Calculated properties

Crystal & System & Functional & Remark & Shortest bond from adsorbate In to surface N [Å] & Shortest hydrogen bond (N-H···Cl, from the surface's H to the acceptor) [Å] & Largest change in In-Cl bond length on adsorption [Å] \\
\hline
InCl$_3$ adsorbed on TiN(111) terminated by a NH monolayer that continues the N sublattice & molecular adsorption, coverage 1.08 nm⁻² & r²SCAN+rVV10 & an idealized termination & 2.37 & 2.17 & 0.127 \\